Mg2SbH (P4/nmm, No. 129) by LDA => density of electronic states g(E) within roughly 0.2 eV on either side of the Fermi level 0.127 states/eV per atom
SrRu3Ga2 (P6/mmm) by r2SCAN (remark: doubtful) => elastic stiffness constant C44 66.91 GPa, Poisson's ratio (Voigt–Reuss–Hill average) 0.293, polycrystalline P-wave velocity 5.192 km s⁻¹, polycrystalline transverse sound velocity 2.811 km s⁻¹, Debye temperature from elastic constants 357.7 K